First-principles data

MnCr3Al4B4 (Cm); GGA-PBEsol; mean distance from Mn to its 6 nearest neighbours: 2.115 Å; mean distance from Cr to its 6 nearest neighbours: 2.124 Å